Computed values

orthorhombic TiZrGeSi3 (C222)
functional: r2SCAN+rVV10
remark: doubtful: it includes the strain energy of another functional's geometry
formation energy: -0.49 eV/atom

tetragonal GaAlSb2 (P-4m2)
functional: PET-MAD-S 1.6+D3(BJ) (machine-learned potential)
volume: 28.7 Å³/atom

alpha-sodium aluminate, uniaxial strain ε = -1% along [1-100]
functional: PBE
volume: 9.7 Å³/atom

hcp iron (P6_3/mmc)
functional: WC
density of states within about 0.2 eV of the Fermi level: 1.184 states/eV per atom
mean Fermi velocity: 3.791 10⁵ m/s

cubic CoAuCuIn (F-43m), -3.6% (110) biaxial strain
functional: PET-OMat-S (machine-learned potential)
volume: 14.6 Å³/atom

cubic Al3GaN4 (Pm-3m), 16 GPa
functional: revPBE
volume: 8.4 Å³/atom

Mn6IrNiN2 (P4/mmm)
functional: LDA
density of states within about 0.2 eV of the Fermi level: 1.152 states/eV per atom
shear modulus (Hill average): 187.2 GPa
Young's modulus (Hill average): 474.1 GPa
elastic constant C11: 688.3 GPa
elastic constant C12: 171.1 GPa
elastic constant C13: 162.4 GPa

HfZrTiSe6, 2D form
functional: LDA
electron affinity: 5.52 eV